PET-OMAD-S (machine-learned potential) predicts that Li$_\text{Ga}$ in Y$_2$GaSnGe [P2$_1$/m] (1 in 6) has a substitution energy E$_{sub}$ of 0.70 eV.
N12 gives Zn substituting for Al in Fe7Al [I4/mmm] (1 in 4) (remark: doubtful: it includes the strain energy of another functional's geometry) a substitution energy E$_{sub}$ of 1.22 eV.
rVV10 gives Er at the In position (6-fold site) in In3Se4 [R-3m] (1 of 12 replaced) a substitution energy E$_{sub}$ of -2.94 eV.
r²SCAN+rVV10 gives Ga$_\text{Hg}$ in HgZnS$_2$ [P-4m2] (1 in 8) a substitution energy E$_{sub}$ of -0.34 eV.
vdW-DF3-opt1 predicts that Se$_\text{Te}$ (site 7 of 7) in MgHg$_6$Te$_7$ [Cm] (1 in 21) has a substitution energy E$_{sub}$ of -0.08 eV.
PBEsol gives Ba substituting for K in K2CuNiF6 [I4/mmm] (1 in 6) a substitution energy E$_{sub}$ of -3.10 eV.
LDA gives Pb substituting for Al in HfTi2Al4 [I4/mmm] (1 in 16) (remark: doubtful: it includes the strain energy of another functional's geometry) a substitution energy E$_{sub}$ of 0.83 eV.
LDA gives P$_\text{S}$ (site 3 of 6) in Hg$_2$Zn$_2$S$_3$Te [Pm] (1 in 12) (remark: doubtful: it includes the strain energy of another functional's geometry) a substitution energy E$_{sub}$ of 1.06 eV.
optB88-vdW gives Hf$_\text{Ta}$ in Ta$_2$V$_2$C$_3$ [P-1] (1 in 10) (remark: doubtful: it includes the strain energy of another functional's geometry) a substitution energy E$_{sub}$ of -0.69 eV.
HSE06 gives O$_\text{S}$ (site 2 of 3) in Cr$_5$S$_8$ [C2/m] (1 in 16) (remark: not the ground state) a substitution energy E$_{sub}$ of -1.57 eV.
PBEsol gives Fe$_\text{V}$ (site 2 of 2) in NbV$_4$B$_6$ [Cmmm] (1 in 16) a substitution energy E$_{sub}$ of 1.53 eV.
PBEsol gives Nb$_\text{Ge}$ in chalcopyrite zinc germanium arsenide (1 in 10) a substitution energy E$_{sub}$ of 1.18 eV.